HSE12s predicts that a 2D sheet of Ge2Bi2Se5 has an E_vac − E_VBM of 5.9 eV.